RPBE run on N diffusion along the coincidence interface of Ir(111) with Si-terminated 3C-SiC(111), matched at 4:3 surface cells, rotated by 30°, SiC strained by 1.9% and 1.9% (remark: the same calculation in r2SCAN missed its lab check; an idealized interface) finished: migration activation energy Em of the N interstitial along [-101] = 1.74 eV, migration activation energy Em of the N interstitial along [1-21] = 1.74 eV